DFT results

Formula, Symmetry, Theory, Enthalpy of formation [eV atom⁻¹]
TiPdIn2, Cmcm, r²SCAN, -0.29
NaPuC2O6, "Pmc21, orthorhombic", r²SCAN+U, -2.29
LiLa2Ni4Si3, P-4m2, r²SCAN, -0.64
SrNiPuS3, Cmcm, r²SCAN, -1.79